Re2MoO9 (Cmmm, orthorhombic)
functional: r2SCAN
density of states N(E) averaged over approximately E_F ± 0.4 eV: 0.289 states/eV per atom

Pd3Bi2S2 (R-3m, rhombohedral), neutral Bi on the Pd site, simulation box of 28 atoms
functional: PBE
density of states N(E) averaged over approximately E_F ± 0.4 eV: 0.445 states/eV per atom

Si4Ge3C (P-43m, cubic)
functional: PBEsol
density of states N(E) averaged over approximately E_F ± 0.4 eV: 0.112 states/eV per atom
formation energy referenced to the F-43m phases of SiC and SiGe: 259.7 meV atom⁻¹

B20 PtAl (P213), Ga substituting for Al, 6.25% Ga
functional: r2SCAN
remark: doubtful
density of states N(E) averaged over approximately E_F ± 0.4 eV: 0.159 states/eV per atom